DFT results

crystal  space group  case  method  result  measured
YSbSe  Imm2, No. 44  spin-unpolarized  r2SCAN+rVV10  density 6.36 g/cm³; cohesive energy 4.82 eV/atom; states at Fermi level 0.038 per eV per atom  -
lanthanum palladium phosphide LaPdP  P6₃/mmc, No. 194  -  r²SCAN  density 7.24 g/cm³; energy above competing phases -82 meV/atom; cohesive energy 5.25 eV/atom; states at Fermi level 0.16 per eV per atom  -
Zr2Cu4As5  I4/mmm  -  r²SCAN  density 7.45 g/cm³; energy above competing phases 35 meV/atom; cohesive energy 4.24 eV/atom; states at Fermi level 0.22 per eV per atom  -
SrPt intermetallic  Cmcm, No. 63  -  GGA-PBE  density 8.68 g/cm³; cohesive energy 4.36 eV/atom; states at Fermi level 0.19 per eV per atom  -
NdNi2As2  I4/mmm  -  r²SCAN  density 8.21 g/cm³; energy above competing phases 23 meV/atom; states at Fermi level 0.37 per eV per atom  -
LaOS  Cmce  -  r²SCAN  density 5.29 g/cm³; energy above competing phases -2 meV/atom; cohesive energy 6.14 eV/atom  -
Td-tantalum iridium tetratelluride  -  -  optB86b-vdW  density 9.29 g/cm³; states at Fermi level 0.17 per eV per atom  -
BaPbOI₂  C2/m, No. 12  -  r2SCAN+rVV10  density 5.94 g/cm³; cohesive energy 3.98 eV/atom  -
BaIrIn intermetallic  P4/nmm, No. 129  -  GGA-PBE  density 8.21 g/cm³; energy above competing phases 33 meV/atom; cohesive energy 4.11 eV/atom; states at Fermi level 0.15 per eV per atom  -
strontium platinum phosphide SrPtP  I4₁md, No. 109  -  r²SCAN  density 8.12 g/cm³; energy above competing phases 34 meV/atom; cohesive energy 4.84 eV/atom; states at Fermi level 0.37 per eV per atom  -
BaSc2Sb  Cmcm  -  r2SCAN+rVV10  density 4.67 g/cm³; cohesive energy 4.09 eV/atom; states at Fermi level 0.486 per eV per atom  -
actinium aluminum carbide AcAl₃C₃  Pm-3n, No. 223  -  r²SCAN  density 5.96 g/cm³; energy above competing phases 112 meV/atom; cohesive energy 5.46 eV/atom  -
niobium ruthenium arsenide NbRuAs  F-43m, No. 216  -  r²SCAN  density 8.54 g/cm³; cohesive energy 5.80 eV/atom  -
titanium molybdenum sulfide Ti₂Mo₅S₁₃  R3, No. 146  -  r²SCAN  density 4.56 g/cm³; cohesive energy 4.88 eV/atom; states at Fermi level 0.202 per eV per atom  -
LaIrSn intermetallic  P-62m, No. 189  -  r²SCAN  density 10.80 g/cm³; energy above competing phases -57 meV/atom; cohesive energy 5.66 eV/atom; states at Fermi level 0.70 per eV per atom  -
indium orthophosphate  I4₁/amd, No. 141  -  GGA-PBEsol  density 5.24 g/cm³  InPO4 (Cmcm): density = 4.9 g/cm³